compound & space group & functional & computed E$_{g}$ [eV] \\
\hline
ScGe$_{2}$SbTe$_{5}$ & P3m1 & RPBE & 0.39 \\